First-principles data

PBEsol+D3 run on Bi2AgSe3Cl (space group P21/m, no. 11), I incorporated on the Cl sublattice (I(Cl)), 1/4 substitution finished: theoretical widest gap in the density of states around EF = 0.571 eV, theoretical HOMO-LUMO gap = 0.571 eV